With PBEsol, we obtain for Si: silicon with 1 C, 1 F and 1 H added, and 3 Si removed, in charge state −1, structure a5444b an energy referenced to the starting point of -0.62 eV.
With r²SCAN, we obtain for HfO2: monoclinic HfO2 with 2 C and 1 N added, and 1 O removed, in charge state +1, structure cf6d2d an energy referenced to the starting point of -2.28 eV.